Calculated properties

PBEsol gives a monolayer of GeSe isostructural with SnS (at +2% strain along the armchair axis with the other axis held, uniform polarization reversal at fixed lattice) (remark: not checked against measurements) a switching barrier of 49.41 meV per 4-atom cell. HSE06 on r2SCAN+rVV10 geometries gives a monolayer of GeS isostructural with SnS (at -2% strain along the zigzag axis with the other axis held, uniform polarization reversal at fixed lattice) (remark: not checked against measurements; not at this method's own saddle) a switching barrier of 594.04 meV per 4-atom cell. r2SCAN+rVV10 gives a monolayer of SnSe isostructural with SnS (at -2% strain along the zigzag axis with the other axis held, uniform polarization reversal at fixed lattice) (remark: not checked against measurements) a switching barrier of 63.84 meV per 4-atom cell. LDA gives a monolayer of SnTe isostructural with SnS (at +4% biaxial strain, uniform polarization reversal at fixed lattice) (remark: not checked against measurements) a switching barrier of 3.87 meV per 4-atom cell.